Simulation summary

With r2SCAN+rVV10, we obtain for S₂TeY₂ (P3̄m1) (no spin) a calculated smallest direct band-gap energy Eg,dir of 2.35 eV. Calculations on As₂Bi₄Se₃ (P3̄m1) with HSE06 yield a calculated smallest direct band-gap energy Eg,dir of 0.61 eV. Calculations on fresnoite (Ba₂O₈Si₂Ti) with HSE06 yield a calculated smallest direct band-gap energy Eg,dir of 6.00 eV, a calculated SOC-corrected band gap of 5.91 eV, a density ρ of 4.39 g cm⁻³ and a formation energy with respect to competing phases of -12 meV/atom. Experimentally, it has a density of 4.45 g/cm³ (fresnoite, single crystal, calculated from X-ray cell, X-ray density). Calculations on AgBi₅Nb₄O₁₈ (Cm) with HSE06 yield a calculated smallest direct band-gap energy Eg,dir of 4.03 eV, a density ρ of 7.78 g cm⁻³ and a formation energy with respect to competing phases of 16 meV/atom.